First-principles data

compound; case; functional; remark; log10 of the equilibrium fractional coverage by the intact molecule, ignoring reactions (250 °C)
amorphous SiO2 with 4.1×10¹⁴ OH/cm²; "bis(tert-butylimido)bis(dimethylamido)molybdenum adsorbed on a full inhibitor layer of butylphosphonic acid (bound by BuPO3H2 + OH* → PC4H10O3* + H2O; 3.4 per nm²), at a gas pressure of 10 Pa, in a 1.45 nm² simulation cell"; transition-state theory on optB88-vdW//r2SCAN+rVV10; "not checked against measurements; one patch of a glass that a learned potential made; the slab has a lower form; with estimated vibrations"; -3.6